Calculated properties

| Crystal | Symmetry | System | Method | Remark | Result | measured |
|---|---|---|---|---|---|---|
| BaCaF₂ | R3̄m, no. 166 | - | r2SCAN meta-GGA | without LO-TO splitting | ω_max(Γ) 313 cm^-1 | - |
| In₃Rh₄Ti | P4/mmm, no. 123 | - | PET-OMAD-S (machine-learned potential) | - | compression modulus 173 GPa | - |
| Ir₃Si | I4/mcm, no. 140 | - | r2SCAN meta-GGA | without LO-TO splitting | ω_max(Γ) 436 cm^-1 | - |
| AgZn2I5 | P1 | at 1.5 GPa | mTASK | - | calculated minimum direct energy gap 3.908 eV | - |
| Ta₁₀VZr | C2/m, no. 12 | - | GGA-PBEsol | - | average nearest-neighbor distance around V (CN = 8) 2.822 Å; average nearest-neighbor distance around Zr (CN = 8) 2.851 Å | - |
| HfPt₁₀Ta | C2/m, no. 12 | ε_biax = -1% in the (001) plane | r2SCAN meta-GGA | doubtful | E(ε) − E(0) 2.899 meV/atom | - |
| As₂CaGeO₈ | C2/m, no. 12 | - | r2SCAN+D3(BJ) | - | lowest zone-center optical phonon frequency (negative if imaginary) -29.51 cm^-1; mean electronic dielectric constant ε_∞ 3.222; polarization-averaged long-wavelength refractive index 1.795 | - |
| S₂Se₂TeZn₅ | Imm2, no. 44 | - | GGA-PBEsol | - | directional harmonic mean hole mass ⟨1/m_h*⟩⁻¹ 0.300 mₑ; Hill-averaged shear modulus G_H 29.73 GPa; VRH Young's modulus 77.55 GPa; maximum phonon frequency at Γ (simulation cell) 319.0 cm^-1; energy relative to the composition-weighted average of Zn₅Se₄Te and Zn₅S₄Te in their Imm2 forms 4.029 meV/atom; Voigt-Reuss-Hill Poisson ratio ν_VRH 0.304 | - |
| F₆MgSi | Fm3̄m, no. 225 | - | optB88-vdW | - | calculated E_g 7.15 eV | - |
| O₆Pd₂Zr | P3̄1m, no. 162 | ε_[11̄00] = +1%, uniaxial | ωB97X | doubtful: the k-points may have missed a band edge, or a crossing of bands | calculated E_g 7.68 eV | - |
| NbZr₂ | Cmcm, no. 63 | - | OFR2 | - | density of states within about 0.4 eV of the Fermi energy 1.391 states/eV per atom | - |
| Nb₂O₆Pb | C2/m, no. 12 | (001) plane strained biaxially by +3%, remaining dimensions unchanged | MACE-MPA-0 (machine-learned potential) | without LO-TO splitting | ω_max(Γ) 786 cm^-1 | - |
| AlGa₃N₂P₂ | Cmm2, no. 35 | - | PBEsol+D3(BJ) | doubtful: it includes the strain energy of another functional's geometry | formation energy -0.37 eV/atom | - |
| chalcopyrite CuSe₂Tl | - | - | GGA-PBEsol | - | ρ 7.023 g/cm^3; average nearest-neighbor distance ⟨d_NN⟩ 2.468 Å; unit-cell parameter a 5.847 Å; lattice parameter c 11.78 Å; average nearest-neighbor distance around Tl (CN = 4) 2.710 Å | density = 7.11 g/cm³ (chalcopyrite, L.T.), a = 5.832, c = 11.63 Å (chalcopyrite) |
| Ta2V | P4/nmm | on the lattice of Ta2Mo | r2SCAN meta-GGA | - | lowest zone-center optical phonon frequency (negative if imaginary) 51.40 cm^-1 | - |
| IrNbTa₂ | P4₂/mmc, no. 131 | - | DFT-LDA | - | density of states within about 0.2 eV of the Fermi energy 0.536 states/eV per atom | - |